First-principles data

With CCSD(T)//ωB97X-D3(BJ), we obtain for electron attachment to an isolated SiH(CF$_3$) molecule with dissociation into neutral SiH and the CF$_3$⁻ anion (remark: not checked against measurements) a 0 K thermochemical threshold energy of 1.28 eV.
With CCSD(T)//ωB97X-D3(BJ), we obtain for the gas-phase dissociative electron attachment e⁻ + In(NH2)2 → In(NH2) + NH2⁻ (remark: not checked against measurements) a 0 K thermochemical threshold energy of 0.44 eV.
With PBE0-D3(BJ)//ωB97X-D3(BJ), we obtain for the gas-phase ion-pair formation e⁻ + ReOCl2 → ReOCl⁺ + Cl⁻ + e⁻ (remark: not checked against measurements) a 0 K thermochemical threshold energy of 9.71 eV.
With ωB97M-V//ωB97X-D3(BJ), we obtain for the gas-phase dissociative ionization e⁻ + GeMe2Et → GeMeEt⁺ + CH3 + 2 e⁻ (remark: not checked against measurements) a 0 K thermochemical threshold energy of 9.71 eV.
With r2SCAN-D4//ωB97X-D3(BJ), we obtain for the electron-induced loss of a singly charged iodine cation from gas-phase SiI$_2$ leaving neutral SiI and 2 free electrons (remark: not checked against measurements) a 0 K thermochemical threshold energy of 13.23 eV.
Calculations on the gas-phase dissociative ionization e⁻ + TaCl5(NMe3) → TaCl5 + NMe3⁺ + 2 e⁻ with B2GP-PLYP-D3(BJ)//ωB97X-D3(BJ) (remark: not checked against measurements) yield a 0 K thermochemical threshold energy of 8.92 eV.
With PBE0-D3(BJ)//ωB97X-D3(BJ), we obtain for the gas-phase dissociative ionization e⁻ + SiMe2Cl2 → SiMe2Cl + Cl⁺ + 2 e⁻ (remark: not checked against measurements) a 0 K thermochemical threshold energy of 17.80 eV.
With B2GP-PLYP-D3(BJ)//ωB97X-D3(BJ), we obtain for the gas-phase ion-pair formation e⁻ + InMe3(NCMe) → InMe2(NCMe)⁺ + CH3⁻ + e⁻ (NCMe: acetonitrile) (remark: not checked against measurements) a 0 K thermochemical threshold energy of 7.55 eV.
With ωB97M-V//ωB97X-D3(BJ), we obtain for electron-impact cracking of PH$_2$ gas to PH⁺ + H + 2e⁻ (remark: not checked against measurements) a 0 K thermochemical threshold energy of 13.27 eV.
Calculations on the formation of the BH(SiH$_3$)⁺/H⁻ ion pair in electron collisions with free BH$_2$(SiH$_3$) molecules with PBE0-D3(BJ)//ωB97X-D3(BJ) (remark: not checked against measurements) yield a 0 K thermochemical threshold energy of 11.23 eV.
With PBE0-D3(BJ)//ωB97X-D3(BJ), we obtain for the gas-phase ion-pair formation e⁻ + Hf(EtCp)(NMe2)3 → Hf(NMe2)3⁺ + EtCp⁻ + e⁻ (remark: not checked against measurements) a 0 K thermochemical threshold energy of 7.80 eV.
Calculations on the gas-phase dissociative ionization e⁻ + B(OMe)3 → B(OMe)2⁺ + OCH3 + 2 e⁻ with ωB97M-V//ωB97X-D3(BJ) (remark: not checked against measurements) yield a 0 K thermochemical threshold energy of 11.66 eV.
With ωB97M-V//ωB97X-D3(BJ), we obtain for the gas-phase dissociative electron attachment e⁻ + MoCl5(OH) → MoCl4(OH)⁻ + Cl (remark: not checked against measurements; far from the other functionals) a 0 K thermochemical threshold energy of -3.18 eV.
With PBE0-D3(BJ)//ωB97X-D3(BJ), we obtain for the gas-phase dissociative ionization e⁻ + MoF5(NCO) → MoF5⁺ + NCO + 2 e⁻ (remark: not checked against measurements) a 0 K thermochemical threshold energy of 12.53 eV.
With r2SCAN-D4//ωB97X-D3(BJ), we obtain for the gas-phase ion-pair formation e⁻ + Ru(Me-amd)2 → Ru(Me-amd)⁺ + Me-amd⁻ + e⁻ (Me-amd: N,N'-dimethylacetamidinato) (remark: not checked against measurements) a 0 K thermochemical threshold energy of 8.50 eV.
With CCSD(T)//ωB97X-D3(BJ), we obtain for the electron-induced loss of a singly charged chlorine cation from gas-phase TiFCl$_3$ leaving neutral TiFCl$_2$ and 2 free electrons (remark: not checked against measurements; some of this molecule's thresholds have a large triples correction) a 0 K thermochemical threshold energy of 16.87 eV.
With r2SCAN-D4//ωB97X-D3(BJ), we obtain for the gas-phase dissociative ionization e⁻ + WCl5(OMe2) → WCl4(OMe2) + Cl⁺ + 2 e⁻ (remark: not checked against measurements) a 0 K thermochemical threshold energy of 16.00 eV.
Calculations on the gas-phase dissociative ionization e⁻ + CH3CF3 → CF3CH2⁺ (rearranged) + H + 2 e⁻ (parent molecule: 1,1,1-trifluoroethane) with r2SCAN-D4//ωB97X-D3(BJ) yield a 0 K thermochemical threshold energy of 13.31 eV.
With r2SCAN-D4//ωB97X-D3(BJ), we obtain for the gas-phase electron-impact dissociative ionization e + Ti(NH$_2$)$_3$ → Ti(NH$_2$)$_2$⁺ + NH$_2$ + 2e (remark: not checked against measurements) a 0 K thermochemical threshold energy of 10.37 eV.
With CCSD(T)//ωB97X-D3(BJ), we obtain for WO⁻ formation by electron attachment to gas-phase WOBr with loss of a neutral bromine atom (remark: not checked against measurements; some of this molecule's thresholds have a large triples correction) a 0 K thermochemical threshold energy of 2.79 eV.
With r2SCAN-D4//ωB97X-D3(BJ), we obtain for the gas-phase dissociative electron attachment e⁻ + GaMe2I → GaMe2⁻ + I (remark: not checked against measurements) a 0 K thermochemical threshold energy of 2.53 eV.
Calculations on the gas-phase DEA pathway of RuH$_2$(CO)$_3$ with RuH$_2$(CO)$_2$⁻ as the ionic fragment and CO as the neutral fragment with r2SCAN-D4//ωB97X-D3(BJ) (remark: not checked against measurements) yield a 0 K thermochemical threshold energy of 0.19 eV.
Calculations on the gas-phase dissociative electron attachment e⁻ + Al(OMe) → Al⁻ + OCH3 with B2GP-PLYP-D3(BJ)//ωB97X-D3(BJ) (remark: not checked against measurements) yield a 0 K thermochemical threshold energy of 4.75 eV.
Calculations on the gas-phase dissociative electron attachment e⁻ + HfCl(OMe)3 → HfCl(OMe)2⁻ + OCH3 with B2GP-PLYP-D3(BJ)//ωB97X-D3(BJ) (remark: not checked against measurements) yield a 0 K thermochemical threshold energy of 4.60 eV.